Calculated properties

According to RPBE//rev-vdW-DF2, RuO(acac)(ad) → Ru(acac)(ad) + O(ad) on ruthenium (10-11) (acac: acetylacetonate) has an activation energy from the adsorbed reactant of 0.30 eV. According to r²SCAN on HSE06 geometries, O incorporated on the C sublattice in 3C-SiC in F-43m (3C polytype, charge +1, spin 1/2, about Td symmetry, nucleus: C with 4 Si at 1.88 to 1.89 Å, 3.5 Å from the atom with the most spin, mean of 12 alike) (remark: the cell is far too small for this state) has a Voronoi spin population of the atom of 0.002 electrons. At the RPBE//rev-vdW-DF2 level, the reaction TiCpCl3* + Al* → TiCpCl2* + AlCl* on Al-terminated Al3Ti(110) (remark: this method puts whole depositions too far uphill) shows a reaction energy for separately adsorbed reactants and products of -0.77 eV. At the LAK on r²SCAN geometries level, heavily Mg-doped ZnO (P6₃mc) at a doping level of 5.9×10²⁰ cm⁻³ (1.39% of Zn replaced) (periodic array of neutral dopants, at the undoped r2SCAN lattice, no spin-orbit coupling) (remark: not checked against measurements) shows an electron–dopant scattering potential (rms matrix element × cell volume) for states 0.40 Å⁻¹ apart and 0.54 eV from the band edge of 26 eV Å³. According to r2SCAN meta-GGA, Cl incorporated on the N sublattice in ordered Sc0.125Al0.875N in Cm (an ordered alloy, on the 2a site with 4 Al neighbours at a mean 1.94 Å) has a QTAIM charge of the Cl atom with the defect in the +2 charge state of -0.98 e, a QTAIM charge of the Cl atom with the defect in the 0 charge state of -1.10 e and a QTAIM charge of the Cl atom with the defect in the -1 charge state of -1.14 e. At the rev-vdW-DF2 level, the N(CH3)2/C54-TiSi2(131) adlayer (Si/Ti-terminated substrate, axes a < b < c) (1.11 nm² cell) shows an eΦ at an adsorbate coverage of 3.6 per nm² of 3.72 eV, a mean Bader charge per adsorbate at 3.6 per nm² of -0.53 e, an eΦ at an adsorbate coverage of 4.5 per nm² of 3.46 eV, a mean Bader charge per adsorbate at 4.5 per nm² of -0.59 e, an eΦ at an adsorbate coverage of 5.4 per nm² of 3.26 eV and a mean Bader charge per adsorbate at 5.4 per nm² of -0.62 e. At the HSE06 ΔSCF on r²SCAN geometries level, non-crystalline In–Ga–Zn oxide with [In]:[Ga]:[Zn] = 10:1:1 (defect-free) (remark: such values missed their lab check; a learned potential made the glass) shows a change in the mean binding-energy difference O 1s less Ga 2p (relative to crystalline β-Ga2O3, mean over 4 quenched samples) of -0.43 eV, a change in the mean binding-energy difference O 1s less Ga 2p (relative to crystalline β-Ga2O3, lowest of 4 quenched samples) of -0.54 eV, a change in the mean binding-energy difference O 1s less Ga 2p (relative to crystalline β-Ga2O3, highest of 4 quenched samples) of -0.32 eV, a sample-to-sample variation (1σ) of the shift in the average O 1s minus Ga 2p binding-energy separation for 4 quenched samples of 0.09 eV, a change in the mean binding-energy difference O 1s less In 3d (relative to crystalline In2O3, mean over 4 quenched samples) of -0.12 eV and a change in the mean binding-energy difference O 1s less In 3d (relative to crystalline In2O3, lowest of 4 quenched samples) of -0.18 eV. According to PBE0-D3(BJ), the gas-phase reaction GeEt4 + H2O → GeEt3(OH) + C2H6 (remark: not checked against measurements) has a reaction enthalpy change, ΔH_rxn (298 K) of -48.0 kJ mol⁻¹ and an entropy change of the reaction at 298 K and 1 bar of 26 J/(mol K).